First-principles data

* gas-phase reaction Ba(NEtMe)2 → Ba(NHMe)(NEtMe) + C2H4: r2SCAN-D4//PBE0-D3(BJ) (remark: not checked against measurements) reaction enthalpy ΔHr at T = 298 K 88.6 kJ/mol
* a-SiO₂ slab with 4.1 surface OH per nm², bis(acetylacetonato)dicarbonylruthenium adsorbed on a full inhibitor layer of bis(dimethylamino)dimethylsilane (bound by SiMe2(NMe2)2 + H* → SiC4H12N* + C2H7N; 2.1 per nm²), less one molecule per cell,, 1.45 nm² periodic slab model: transition-state theory on optB88-vdW//r2SCAN+rVV10 (remark: not checked against measurements; one patch of a glass that a learned potential made; the reference layer relaxed to a lower form; the slab has a lower form; with estimated vibrations) Arrhenius activation energy for molecular desorption (250 °C) 1.42 eV, log10 of the rate coefficient for molecular desorption in s⁻¹ at 150 °C 1.7, log10 of the rate coefficient for molecular desorption in s⁻¹ at 250 °C 5.0, log10 of the rate coefficient for molecular desorption in s⁻¹ at 350 °C 7.2
* Pca21-phase Hf₀.₅Zr₀.₅O₂ doped with 3.12% Y and 3.12% Sc (cation-site basis) and containing 1.56% compensating O vacancies (O-site basis), fully relaxed, single Hf₁₅Zr₁₅YScO₆₃ SQS: DFT-HSE06 (remark: not checked against measurements) lattice parameter a 5.257 Å, lattice constant b 5.056 Å, c lattice parameter 5.092 Å
* Cu in place of one Si atom 1.4 Å below the Si-terminated MnP-type RhSi(011) surface, axes b < a < c: r2SCAN+rVV10 on rescaled rev-vdW-DF2 geometries (remark: the same calculation in rev-vdW-DF2 missed its lab check on pure metals) ΔE_sub (Cu from Cu(s), Si to Si(s)) 2.53 eV, energy of segregation from the corresponding site 4.2 Å deep to this site (negative if favorable) -0.06 eV
* clean Mo(110), reaction SiH3(NiPr2) → SiH3* + NiPr2* (dissociative adsorption), 1.12 nm² simulation cell: r2SCAN+rVV10 (remark: this method missed its lab check on barriers; a lower path may exist) Ea from the adsorbed state 0.45 eV, TS energy vs. separated reactants -2.74 eV, activation energy for the back reaction 0.60 eV
* 4H-SiC, substitutional cadmium on the silicon site, hexagonal Si site, spin moment 1 μB in charge state -1 and 0 μB in charge state -2: DD-r2SCAN mass-weighted structural difference ΔQ = (Σ mi ΔR_i²)^½ between charge states -1 and -2 0.78 amu^½ Å, largest atomic displacement between the -1 and -2 charge states 0.06 Å
* clean Ru(0001), reaction Ru(tmm)(CO)3 → C7H5O3Ru* + H* (by C-H scission; Ru(tmm)(CO)3 = tricarbonyl(trimethylenemethane)ruthenium) at a full inhibitor layer of (dimethylamino)trimethylsilane (bound by SiMe3(NMe2) → SiC5H14N* + ½ H2; 1.9 per nm²), 1.57 nm² periodic slab model: r2SCAN+rVV10 (remark: the inhibitors move aside, over an unknown barrier) Bader charge on the reacting Ru atom in the transition state 0.11 e, Bader charge on the reacting C atom in the transition state -0.38 e, Bader charge on the reacting H atom in the transition state -0.04 e
* one excess H2O in molecular or dissociated (2 OH) form in a-InGaZnO₄ with its density lowered to 4.75 g/cm³, at a site beside a void where it rests at charge 0 as two hydroxyls, with O bonded to Ga at 1.84 Å, In at 2.45 Å, and O bonded to Zn at 1.92 Å, In at 2.25 Å: DFT-r2SCAN (remark: a learned potential made the glass; not checked against measurements, and a related check on crystals missed; one site in one model) relative energy of the two-OH form (intact molecule taken as zero) -0.37 eV